Simulation summary

Q: What does r²SCAN give for an O atom (bonded to 3 Ga; 3.56 Å from the defect) at an O vacancy holding one H (charge +1; as H on metal; the missing O was bonded to 3 Ga; nearest metals Ga at 1.8 Å, Ga at 2.0 Å, Ga at 2.1 Å, Ga at 2.8 Å and Ga at 3.4 Å) in non-crystalline In–Ga–Zn oxide with [In]:[Ga]:[Zn] = 1:4:1 (remark: not checked against measurements; a learned potential made the glass; without the cell's charged background, about 0.2 eV higher per unit of positive charge; with the core hole its sign may differ)?
A: The initial-state chemical shift of the O 1s binding energy from its mean in the defect-free film is 0.56 eV and the initial-state O 1s core-level shift (CLS) from the same atom's binding energy in the pristine structure is 0.36 eV.

Task: estimate the r²SCAN result for an O atom (bonded to 1 Ga and 3 Zn; 3.01 Å from the defect) at interstitial H (charge +1; as a hydroxyl; nearest metals Ga at 2.3 Å, Ga at 2.5 Å, Zn at 2.7 Å, Ga at 3.3 Å and In at 3.3 Å) in non-crystalline In–Ga–Zn oxide with [In]:[Ga]:[Zn] = 2:1:2 (remark: not checked against measurements; a learned potential made the glass; includes a lasting rearrangement of the glass; without the cell's charged background, about 0.2 eV higher per unit of positive charge; with the core hole its sign may differ).
Answer: initial-state chemical shift of the O 1s binding energy from its mean in the defect-free film -0.04 eV and initial-state O 1s core-level shift (CLS) from the same atom's binding energy in the pristine structure 0.18 eV

Task: estimate the r²SCAN result for an O atom (bonded to 1 In, 1 Ga and 1 Zn; 3.03 Å from the defect) at an O vacancy (charge 0; the missing O was bonded to 1 Ga and 2 Zn; nearest metals Zn at 1.4 Å, Zn at 1.6 Å, Ga at 1.6 Å, Zn at 3.5 Å and Ga at 3.6 Å) in low-density a-InGaZnO4 model with ρ = 5.24 g·cm⁻³ (remark: not checked against measurements; a learned potential made the glass; with the core hole its sign may differ).
Answer: initial-state chemical shift of the O 1s binding energy from its mean in the defect-free film 0.03 eV and initial-state O 1s core-level shift (CLS) from the same atom's binding energy in the pristine structure 0.09 eV

Task: estimate the r²SCAN result for an O atom (bonded to 1 Ga and 3 Zn; 2.85 Å from the defect) at interstitial H (charge -1; as H on metal; nearest metals Zn at 1.6 Å, Ga at 2.4 Å, Zn at 2.8 Å, Zn at 2.9 Å and Zn at 3.0 Å) in amorphous In-Ga-Zn oxide (In:Ga:Zn = 1:3:6) (remark: not checked against measurements; a learned potential made the glass; usually not the lowest form at this charge; without the cell's charged background, about 0.2 eV higher per unit of positive charge; with the core hole its sign may differ).
Answer: initial-state chemical shift of the O 1s binding energy from its mean in the defect-free film 0.01 eV and initial-state O 1s core-level shift (CLS) from the same atom's binding energy in the pristine structure -0.02 eV

Q: What does r²SCAN give for an O atom (bonded to 2 In and 1 Ga; 3.92 Å from the defect) at interstitial H (charge -1; as H on metal; nearest metals In at 1.9 Å, In at 2.0 Å, Zn at 2.5 Å, Ga at 2.7 Å and Zn at 3.1 Å) in non-crystalline In–Ga–Zn oxide with [In]:[Ga]:[Zn] = 2:2:1 (remark: not checked against measurements; a learned potential made the glass; usually not the lowest form at this charge; includes a lasting rearrangement of the glass; without the cell's charged background, about 0.2 eV higher per unit of positive charge; with the core hole its sign may differ)?
A: The initial-state chemical shift of the O 1s binding energy from its mean in the defect-free film is 0.40 eV and the initial-state O 1s core-level shift (CLS) from the same atom's binding energy in the pristine structure is 0.21 eV.

Task: estimate the r²SCAN result for an O atom (bonded to 1 In, 1 Ga and 2 Zn; 2.62 Å from the defect) at an O vacancy (charge +2; the missing O was bonded to 2 In and 2 Ga; nearest metals In at 2.2 Å, In at 2.5 Å, Ga at 2.5 Å, Ga at 2.6 Å and In at 3.0 Å) in non-crystalline In–Ga–Zn oxide with [In]:[Ga]:[Zn] = 2:1:1 (remark: not checked against measurements; a learned potential made the glass; includes a lasting rearrangement of the glass; without the cell's charged background, about 0.2 eV higher per unit of positive charge; with the core hole its sign may differ).
Answer: initial-state chemical shift of the O 1s binding energy from its mean in the defect-free film 0.07 eV and initial-state O 1s core-level shift (CLS) from the same atom's binding energy in the pristine structure 0.09 eV

Task: estimate the r²SCAN result for an O atom (bonded to 3 In; 2.25 Å from the defect) at interstitial H (charge -1; as a hydroxyl; nearest metals In at 2.7 Å, In at 2.8 Å, In at 2.9 Å, In at 3.0 Å and In at 3.1 Å) in amorphous form of In2O3 (remark: not checked against measurements; a learned potential made the glass; it may ionize in a larger cell; metals trap two of the electrons, and in HSE06 such forms are almost never as stable as charge +1; without the cell's charged background, about 0.2 eV higher per unit of positive charge; with the core hole its sign may differ).
Answer: initial-state chemical shift of the O 1s binding energy from its mean in the defect-free film -0.46 eV and initial-state O 1s core-level shift (CLS) from the same atom's binding energy in the pristine structure 0.09 eV

Q: What does r²SCAN give for an O atom (bonded to 1 In and 3 Zn; 3.93 Å from the defect) at interstitial H (charge -1; as H on metal; nearest metals In at 1.9 Å, In at 2.1 Å, In at 2.9 Å, In at 3.2 Å and In at 3.7 Å) in non-crystalline In–Ga–Zn oxide with [In]:[Ga]:[Zn] = 3:1:1 (remark: not checked against measurements; a learned potential made the glass; usually not the lowest form at this charge; includes a lasting rearrangement of the glass; without the cell's charged background, about 0.2 eV higher per unit of positive charge; with the core hole its sign may differ)?
A: The initial-state chemical shift of the O 1s binding energy from its mean in the defect-free film is -0.33 eV and the initial-state O 1s core-level shift (CLS) from the same atom's binding energy in the pristine structure is -0.28 eV.

Q: What does r²SCAN give for an O atom (bonded to 2 In and 1 Ga; 3.11 Å from the defect) at an O vacancy holding one H (charge +1; as H on metal; the missing O was bonded to 4 In; nearest metals In at 2.2 Å, In at 2.3 Å, In at 2.4 Å, In at 2.5 Å and In at 3.7 Å) in amorphous indium-gallium oxide (1:1 In:Ga) (remark: not checked against measurements; a learned potential made the glass; without the cell's charged background, about 0.2 eV higher per unit of positive charge; with the core hole its sign may differ)?
A: The initial-state chemical shift of the O 1s binding energy from its mean in the defect-free film is -0.28 eV and the initial-state O 1s core-level shift (CLS) from the same atom's binding energy in the pristine structure is 0.13 eV.

Task: estimate the r²SCAN result for an O atom (bonded to 2 Ga and 1 Zn; 3.54 Å from the defect) at interstitial H (charge -1; as a hydroxyl; nearest metals Zn at 2.3 Å, Zn at 2.4 Å, Ga at 2.6 Å, Ga at 2.6 Å and Ga at 2.9 Å) in amorphous gallium-zinc oxide (1:2 Ga:Zn) (remark: not checked against measurements; a learned potential made the glass; metals trap two of the electrons, and in HSE06 such forms are almost never as stable as charge +1; without the cell's charged background, about 0.2 eV higher per unit of positive charge; with the core hole its sign may differ).
Answer: initial-state chemical shift of the O 1s binding energy from its mean in the defect-free film 0.46 eV and initial-state O 1s core-level shift (CLS) from the same atom's binding energy in the pristine structure -0.01 eV

Task: estimate the r²SCAN result for an O atom (bonded to 1 In, 1 Ga and 1 Zn; 3.38 Å from the defect) at interstitial H (charge -1; as H on metal; nearest metals In at 1.9 Å, In at 2.0 Å, Ga at 2.8 Å, Ga at 3.0 Å and In at 3.5 Å) in non-crystalline In–Ga–Zn oxide with [In]:[Ga]:[Zn] = 3:2:1 (remark: not checked against measurements; a learned potential made the glass; the structure isn't a minimum in HSE06; usually not the lowest form at this charge; without the cell's charged background, about 0.2 eV higher per unit of positive charge; with the core hole its sign may differ).
Answer: initial-state chemical shift of the O 1s binding energy from its mean in the defect-free film -0.41 eV and initial-state O 1s core-level shift (CLS) from the same atom's binding energy in the pristine structure 0.00 eV

Q: What does r²SCAN give for an O atom (bonded to 1 In and 2 Zn; 3.74 Å from the defect) at an O vacancy holding two H (charge +2; as one H on metal and a hydroxyl; the missing O was bonded to 1 In and 3 Zn; nearest metals Zn at 1.9 Å, Zn at 2.0 Å, Zn at 2.4 Å, In at 2.6 Å and Ga at 3.1 Å) in non-crystalline In–Ga–Zn oxide with [In]:[Ga]:[Zn] = 1:1:4 (remark: not checked against measurements; a learned potential made the glass; without the cell's charged background, about 0.2 eV higher per unit of positive charge; with the core hole its sign may differ)?
A: The initial-state chemical shift of the O 1s binding energy from its mean in the defect-free film is -0.32 eV and the initial-state O 1s core-level shift (CLS) from the same atom's binding energy in the pristine structure is 0.29 eV.

Task: estimate the r²SCAN result for an O atom (bonded to 3 In; 3.67 Å from the defect) at interstitial H (charge -1; as H on metal; nearest metals Zn at 1.7 Å, In at 1.9 Å, In at 2.9 Å, Zn at 3.1 Å and In at 3.5 Å) in amorphous In-Ga-Zn oxide (In:Ga:Zn = 5:1:3) (remark: not checked against measurements; a learned potential made the glass; usually not the lowest form at this charge; includes a lasting rearrangement of the glass; without the cell's charged background, about 0.2 eV higher per unit of positive charge; with the core hole its sign may differ).
Answer: initial-state chemical shift of the O 1s binding energy from its mean in the defect-free film -0.86 eV and initial-state O 1s core-level shift (CLS) from the same atom's binding energy in the pristine structure -0.01 eV

Q: What does r²SCAN give for an O atom (bonded to 3 In and 1 Zn; to 3 In without the defect; 3.30 Å from the defect) at interstitial H (charge -1; as a hydroxyl; nearest metals Ga at 2.3 Å, In at 2.4 Å, In at 2.6 Å, Zn at 2.7 Å and In at 2.7 Å) in non-crystalline In–Ga–Zn oxide with [In]:[Ga]:[Zn] = 4:1:1 (remark: not checked against measurements; a learned potential made the glass; metals trap two of the electrons, and in HSE06 such forms are almost never as stable as charge +1; without the cell's charged background, about 0.2 eV higher per unit of positive charge; with the core hole its sign may differ)?
A: The initial-state chemical shift of the O 1s binding energy from its mean in the defect-free film is -0.26 eV and the initial-state O 1s core-level shift (CLS) from the same atom's binding energy in the pristine structure is 0.43 eV.

Task: estimate the r²SCAN result for an O atom (bonded to 3 In and 1 Zn; 2.93 Å from the defect) at an O vacancy (charge 0; the missing O was bonded to 2 In and 3 Zn; nearest metals Zn at 2.0 Å, In at 2.0 Å, Zn at 2.1 Å, In at 2.2 Å and Zn at 2.5 Å) in amorphous indium-zinc oxide (1:2 In:Zn) (remark: not checked against measurements; a learned potential made the glass; it may ionize in a larger cell; with the core hole its sign may differ).
Answer: initial-state chemical shift of the O 1s binding energy from its mean in the defect-free film 0.37 eV and initial-state O 1s core-level shift (CLS) from the same atom's binding energy in the pristine structure -0.01 eV

Task: estimate the r²SCAN result for an O atom (bonded to 3 Ga; 2.46 Å from the defect) at an O vacancy (charge 0; the missing O was bonded to 2 In and 2 Ga; nearest metals Ga at 1.8 Å, In at 1.8 Å, Ga at 2.2 Å, In at 2.8 Å and Ga at 3.5 Å) in amorphous indium-gallium oxide (1:2 In:Ga) (remark: not checked against measurements; a learned potential made the glass; includes a lasting rearrangement of the glass; with the core hole its sign may differ).
Answer: initial-state chemical shift of the O 1s binding energy from its mean in the defect-free film -0.03 eV and initial-state O 1s core-level shift (CLS) from the same atom's binding energy in the pristine structure -0.29 eV

Q: What does r²SCAN give for an O atom (bonded to 2 In and 1 Ga; 3.86 Å from the defect) at interstitial H (charge -1; as H on metal; nearest metals In at 1.9 Å, In at 2.2 Å, In at 2.5 Å, In at 3.4 Å and In at 3.6 Å) in amorphous In-Ga-Zn oxide (In:Ga:Zn = 10:1:1) (remark: not checked against measurements; a learned potential made the glass; usually not the lowest form at this charge; includes a lasting rearrangement of the glass; without the cell's charged background, about 0.2 eV higher per unit of positive charge; with the core hole its sign may differ)?
A: The initial-state chemical shift of the O 1s binding energy from its mean in the defect-free film is 0.11 eV and the initial-state O 1s core-level shift (CLS) from the same atom's binding energy in the pristine structure is -0.06 eV.

Task: estimate the r²SCAN result for an O atom (bonded to 3 In and 1 Ga; 3.94 Å from the defect) at an O vacancy holding one H (charge -1; as H on metal; the missing O was bonded to 2 In and 1 Ga; nearest metals In at 1.4 Å, In at 1.9 Å, Ga at 2.2 Å, In at 3.4 Å and In at 3.4 Å) in amorphous indium-gallium oxide (2:1 In:Ga) (remark: not checked against measurements; a learned potential made the glass; metals trap two of the electrons, and in HSE06 such forms are almost never as stable as charge +1; without the cell's charged background, about 0.2 eV higher per unit of positive charge; with the core hole its sign may differ).
Answer: initial-state chemical shift of the O 1s binding energy from its mean in the defect-free film 0.41 eV and initial-state O 1s core-level shift (CLS) from the same atom's binding energy in the pristine structure -0.04 eV

Task: estimate the r²SCAN result for an O atom (neighbours Zn at 1.99 Å (which has 4 O), In at 2.07 Å (4 O), In at 2.10 Å (6 O), Zn at 2.47 Å (4 O); 2.62 Å from the defect) at interstitial H (charge -1; as H on metal; nearest metals Zn at 1.7 Å, In at 2.0 Å, Zn at 2.4 Å, Ga at 3.2 Å and In at 3.2 Å) in non-crystalline In–Ga–Zn oxide with [In]:[Ga]:[Zn] = 4:2:3 (remark: not checked against measurements; a learned potential made the glass; usually not the lowest form at this charge; without the cell's charged background, about 0.2 eV higher per unit of positive charge; with the core hole its sign may differ).
Answer: initial-state chemical shift of the O 1s binding energy from its mean in the defect-free film -0.32 eV and initial-state O 1s core-level shift (CLS) from the same atom's binding energy in the pristine structure -0.63 eV

Q: What does r²SCAN give for an O atom (bonded to 1 Ga and 2 Zn; to 1 In, 1 Ga and 2 Zn without the defect; 1.51 Å from the defect) at interstitial H (charge -1; as a hydroxyl; nearest metals Zn at 2.5 Å, Ga at 2.6 Å, Zn at 2.6 Å, Zn at 2.6 Å and In at 2.7 Å) in amorphous In-Ga-Zn oxide (In:Ga:Zn = 3:1:2) (remark: not checked against measurements; a learned potential made the glass; it may ionize in a larger cell; metals trap two of the electrons, and in HSE06 such forms are almost never as stable as charge +1; includes a lasting rearrangement of the glass; without the cell's charged background, about 0.2 eV higher per unit of positive charge; with the core hole its sign may differ)?
A: The initial-state chemical shift of the O 1s binding energy from its mean in the defect-free film is -0.37 eV and the initial-state O 1s core-level shift (CLS) from the same atom's binding energy in the pristine structure is -0.74 eV.

Q: What does r²SCAN give for an O atom (bonded to 1 In, 1 Ga and 1 Zn; 3.77 Å from the defect) at an O vacancy (charge 0; the missing O was bonded to 2 In, 1 Ga and 1 Zn; nearest metals In at 1.8 Å, In at 1.9 Å, Ga at 2.2 Å, Zn at 2.5 Å and Ga at 3.6 Å) in non-crystalline In–Ga–Zn oxide with [In]:[Ga]:[Zn] = 1:3:2 (remark: not checked against measurements; a learned potential made the glass; with the core hole its sign may differ)?
A: The initial-state chemical shift of the O 1s binding energy from its mean in the defect-free film is -0.37 eV and the initial-state O 1s core-level shift (CLS) from the same atom's binding energy in the pristine structure is -0.23 eV.

Q: What does r²SCAN give for an O atom (bonded to 1 In, 1 Ga and 1 Zn; 2.97 Å from the defect) at interstitial H (charge -1; as H on metal; nearest metals Zn at 1.8 Å, In at 1.9 Å, Zn at 2.8 Å, Ga at 3.0 Å and Zn at 3.2 Å) in non-crystalline In–Ga–Zn oxide with [In]:[Ga]:[Zn] = 1:2:1 (remark: not checked against measurements; a learned potential made the glass; usually not the lowest form at this charge; includes a lasting rearrangement of the glass; without the cell's charged background, about 0.2 eV higher per unit of positive charge; with the core hole its sign may differ)?
A: The initial-state chemical shift of the O 1s binding energy from its mean in the defect-free film is -0.15 eV and the initial-state O 1s core-level shift (CLS) from the same atom's binding energy in the pristine structure is 0.02 eV.

Q: What does r²SCAN give for an O atom (bonded to 2 In and 2 Zn; 3.86 Å from the defect) at an O vacancy holding one H (charge -1; as H on metal; the missing O was bonded to 1 In, 1 Ga and 1 Zn; nearest metals Ga at 1.6 Å, In at 2.2 Å, Zn at 2.9 Å, In at 3.3 Å and In at 3.5 Å) in amorphous In-Ga-Zn oxide (In:Ga:Zn = 5:1:6) (remark: not checked against measurements; a learned potential made the glass; it may ionize in a larger cell; metals trap two of the electrons, and in HSE06 such forms are almost never as stable as charge +1; without the cell's charged background, about 0.2 eV higher per unit of positive charge; with the core hole its sign may differ)?
A: The initial-state chemical shift of the O 1s binding energy from its mean in the defect-free film is -0.23 eV and the initial-state O 1s core-level shift (CLS) from the same atom's binding energy in the pristine structure is -0.05 eV.